Computed values

We ran r2SCAN+rVV10 on NiGe(011) grown on MgGeN<sub>2</sub>(100) and found that its shortest distance across is 1.91 Å and its interface dipole is 0.93 eV.
When the β-AlGaO<sub>3</sub>/β-(Al<sub>x</sub>In<sub>1−x</sub>)<sub>2</sub>O<sub>3</sub> (x = 0.75) heterojunction, coherently strained to (001)-oriented β-Al<sub>1.5</sub>In<sub>0.5</sub>O<sub>3</sub> is calculated with a dielectric-dependent hybrid with spin–orbit coupling (remark: this method failed a lab check: barrier for holes), the hole barrier from the first layer into the second is 0.145 eV.
We ran r2SCAN with HSE06 band edges on Ir2Si on Si(111), with segregated Sr (remark: this method failed its lab check) and found that its electron barrier is 0.72 eV and its hole barrier is 0.40 eV.
When the ZnO(000-1)–Sr interface is calculated with DFT-r2SCAN, the interface energy is -4.11 J/m².